DFT results

## P42/nmc-phase HfO$_2$ with 12.5% V cation substitution compensated by vacancies on 3.12% of the cation sites, stress-free, one quasi-random Hf27V4O64 cell
LDA results
remark: not checked against measurements; the tetragonal cell is distorted, and is tetragonal only on average
mean optical dielectric constant: 5.48

## Lu-doped polar orthorhombic ZrO$_2$ (Pca2₁) with Lu on 18.8% of cation sites and charge-compensating vacancies on 4.69% of O sites, stress-free, one quasi-random Zr26Lu6O61 cell
r2SCAN+rVV10 results
remark: not checked against measurements; the polar phase is strongly distorted
mean optical dielectric constant: 4.82

## monoclinic (P21/c) Hf0.5Zr0.5O2 with Al on 6.25% of the cation sites, Ce on 3.12% of the cation sites and compensating vacancies on 1.56% of the O sites, stress-free, one quasi-random Zr15Hf14Al2CeO63 cell
HSE results
remark: not checked against measurements
mean optical dielectric constant: 4.36

## HfO$_2$ in the tetragonal P42/nmc phase with 6.25% titanium substitution on the cation sublattice, clamped to the polar phase's (111) plane at +3% biaxial strain, in its own lowest orientation, one quasi-random Hf30Ti2O64 cell
GGA-PBEsol results
remark: not checked against measurements; the tetragonal cell is distorted, and is tetragonal only on average
mean optical dielectric constant: 5.19

## tetragonal (P42/nmc) Hf0.5Zr0.5O2 with La on 6.25% of the cation sites and compensating vacancies on 1.56% of the O sites, clamped to the polar phase's (001) plane at -3% biaxial strain, in its own lowest orientation, one quasi-random Hf15Zr15La2O63 cell
GGA-PBEsol results
remark: not checked against measurements; the tetragonal cell is distorted, and is tetragonal only on average
mean optical dielectric constant: 5.31

## t-phase (P42/nmc) Hf$_{0.5}$Zr$_{0.5}$O$_2$ with La and Si dopants on 6.25% and 3.12% of the cation sites and compensating vacancies on 1.56% of the O sublattice, stress-free, one quasi-random Zr15Hf14La2SiO63 cell
HSE results
remark: not checked against measurements; the tetragonal cell is distorted, and is tetragonal only on average
mean optical dielectric constant: 4.50

## Al,W-codoped polar orthorhombic Hf$_{0.5}$Zr$_{0.5}$O$_2$ (Pca2₁) with 6.25% Al and 3.12% W on the cation sites, stress-free, one quasi-random Zr15Hf14Al2WO64 cell
r²SCAN results
remark: not checked against measurements
mean optical dielectric constant: 4.82

## Sc,F-codoped t-ZrO$_2$ (P42/nmc) with 6.25% Sc on the cation sublattice and 3.12% F on the anion sublattice, stress-free, one quasi-random Zr30Sc2O62F2 cell
r2SCAN+rVV10 results
remark: not checked against measurements
mean optical dielectric constant: 5.00

## Pca21-phase HfO$_2$ doped with 12.5% La and 6.25% Ge (cation-site basis) and containing 3.12% compensating O vacancies (O-site basis), stress-free, one quasi-random Hf26La4Ge2O62 cell
GGA-PBEsol results
remark: not checked against measurements; the polar phase is strongly distorted
mean optical dielectric constant: 5.01

## monoclinic (P21/c) HfO2 with Mn on 6.25% of the cation sites and compensating vacancies on 3.12% of the O sites, stress-free, one quasi-random Hf30Mn2O62 cell
r2SCAN+rVV10 results
remark: not checked against measurements
mean optical dielectric constant: 4.54

## P21/c monoclinic phase of Hf$_{0.5}$Zr$_{0.5}$O$_2$ with Cr dopants at 18.8% of cation sites and charge-neutralizing O vacancies at 4.69% of sites, stress-free, one quasi-random Hf13Zr13Cr6O61 cell
r2SCAN+rVV10 results
remark: not checked against measurements; the atoms moved further after the cell was relaxed, which leaves some stress
mean optical dielectric constant: 4.86

## Ge,Ti-codoped polar orthorhombic ZrO$_2$ (Pca2₁) with 3.12% Ge and 3.12% Ti on the cation sites, stress-free, one quasi-random Zr30GeTiO64 cell
HSE results
remark: not checked against measurements
mean optical dielectric constant: 4.68

## monoclinic (P21/c) Hf0.5Zr0.5O2 with Cd on 6.25% of the cation sites and compensating vacancies on 3.12% of the O sites, stress-free, one quasi-random Hf15Zr15Cd2O62 cell
r²SCAN results
remark: not checked against measurements
mean optical dielectric constant: 4.64

## t-phase (P42/nmc) HfO$_2$ with La and Al dopants on 3.12% and 3.12% of the cation sites and compensating vacancies on 1.56% of the O sublattice, stress-free, one quasi-random Hf30LaAlO63 cell
HSE results
remark: not checked against measurements; the tetragonal cell is distorted, and is tetragonal only on average
mean optical dielectric constant: 4.41

## tetragonal (P42/nmc) ZrO$_2$:La with La at a cation-site fraction of 12.5% and compensating V_O at an O-site fraction of 3.12%, clamped to the polar phase's (111) plane at +2% biaxial strain, in its own lowest orientation, one quasi-random Zr28La4O62 cell
r2SCAN+rVV10 results
remark: not checked against measurements; the tetragonal cell is distorted, and is tetragonal only on average
mean optical dielectric constant: 4.93

## Pca21-phase Hf$_{0.5}$Zr$_{0.5}$O$_2$ doped with 12.5% La and 6.25% Ce (cation-site basis) and containing 3.12% compensating O vacancies (O-site basis), stress-free, one quasi-random Hf13Zr13La4Ce2O62 cell
HSE results
remark: not checked against measurements; the polar phase is strongly distorted
mean optical dielectric constant: 4.53

## tetragonal (P42/nmc) ZrO$_2$:Gd with Gd at a cation-site fraction of 6.25% and compensating V_O at an O-site fraction of 1.56%, clamped to the polar phase's (111) plane at -3% biaxial strain, in its own lowest orientation, one quasi-random Zr30Gd2O63 cell
GGA-PBEsol results
remark: not checked against measurements; the tetragonal cell is distorted, and is tetragonal only on average
mean optical dielectric constant: 5.29

## Hf$_{0.5}$Zr$_{0.5}$O$_2$ in the monoclinic P21/c phase, Gd substituting on 6.25% of cation sites and F on 3.12% of anion sites, stress-free, one quasi-random Hf15Zr15Gd2O62F2 cell
LDA results
remark: not checked against measurements
mean optical dielectric constant: 5.03

## Ca-doped polar orthorhombic ZrO$_2$ (Pca2₁) with Ca on 3.12% of cation sites and charge-compensating vacancies on 1.56% of O sites, stress-free, one quasi-random Zr31CaO63 cell
r2SCAN+rVV10 results
remark: not checked against measurements
mean optical dielectric constant: 4.99

## tetragonal (P42/nmc) ZrO$_2$:Al with Al at a cation-site fraction of 12.5% and compensating V_O at an O-site fraction of 3.12%, stress-free, one quasi-random Zr28Al4O62 cell
r²SCAN results
remark: not checked against measurements; the tetragonal cell is distorted, and is tetragonal only on average
mean optical dielectric constant: 4.81

## monoclinic (P21/c) ZrO2 with La on 6.25% of the cation sites and Mo on 3.12% of the cation sites, stress-free, one quasi-random Zr29La2MoO64 cell
r2SCAN+rVV10 results
remark: not checked against measurements
mean optical dielectric constant: 5.00

## P42/nmc HfO$_2$ containing 3.12% uncompensated V_O per O site, stress-free, Hf32O62 cell
r²SCAN results
remark: not checked against measurements
mean optical dielectric constant: 5.07

## tetragonal polymorph of ZrO$_2$ (P42/nmc) with 6.25% of its cation sites taken by In and 6.25% by Nb, stress-free, one quasi-random Zr28In2Nb2O64 cell
r²SCAN results
remark: not checked against measurements
mean optical dielectric constant: 5.09

## Mg,Nb-codoped polar orthorhombic ZrO$_2$ (Pca2₁) with 3.12% Mg and 6.25% Nb on the cation sites, stress-free, one quasi-random Zr29Nb2MgO64 cell
GGA-PBEsol results
remark: not checked against measurements
mean optical dielectric constant: 5.58

## tetragonal polymorph of ZrO$_2$ (P42/nmc) with 3.12% of its cation sites taken by Gd and 3.12% by Nb, stress-free, one quasi-random Zr30GdNbO64 cell
HSE results
remark: not checked against measurements
mean optical dielectric constant: 4.74

## P21/c monoclinic phase of Hf$_{0.5}$Zr$_{0.5}$O$_2$ with Gd dopants at 12.5% of cation sites and charge-neutralizing O vacancies at 3.12% of sites, stress-free, one quasi-random Hf14Zr14Gd4O62 cell
GGA-PBEsol results
remark: not checked against measurements
mean optical dielectric constant: 4.99

## polar orthorhombic (Pca21) HfO2 with Ti on 3.12% of the cation sites, stress-free, one quasi-random Hf31TiO64 cell
GGA-PBEsol results
remark: not checked against measurements
mean optical dielectric constant: 5.21

## tetragonal (P42/nmc) HfO$_2$:Ca with Ca at a cation-site fraction of 3.12% and compensating V_O at an O-site fraction of 1.56%, clamped to the polar phase's (001) plane at -3% biaxial strain, in its own lowest orientation, one quasi-random Hf31CaO63 cell
r2SCAN+rVV10 results
remark: not checked against measurements
mean optical dielectric constant: 4.71

## P21/c monoclinic phase of HfO$_2$ with Lu dopants at 18.8% of cation sites and charge-neutralizing O vacancies at 4.69% of sites, stress-free, one quasi-random Hf26Lu6O61 cell
r²SCAN results
remark: not checked against measurements
mean optical dielectric constant: 4.36

## m-Hf$_{0.5}$Zr$_{0.5}$O$_2$ (space group P21/c) with substitutional La at 3.12% and Al at 3.12% of cation sites plus charge-compensating vacancies at 1.56% of O sites, stress-free, one quasi-random Hf15Zr15LaAlO63 cell
r2SCAN+rVV10 results
remark: not checked against measurements
mean optical dielectric constant: 4.68

## tetragonal polymorph of ZrO$_2$ (P42/nmc) with 3.12% of its cation sites taken by Lu and 3.12% by Nb, stress-free, one quasi-random Zr30LuNbO64 cell
HSE results
remark: not checked against measurements
mean optical dielectric constant: 4.74

## tetragonal-phase ZrO$_2$ with space group P42/nmc, clamped to the polar phase's (111) plane at -2% biaxial strain, in its own lowest orientation
r²SCAN results
remark: not checked against measurements
mean optical dielectric constant: 5.04